Simulation summary

compound & symmetry & method & electron m* (∥ a) [m_e] & effective electron mass in the b direction [m_e] & out-of-plane (⊥ ab) electron effective mass m* [m_e] \\
\hline
TlBeBr$_{3}$ & C2/m & r²SCAN+rVV10 & 0.38 & 0.51 & 0.89 \\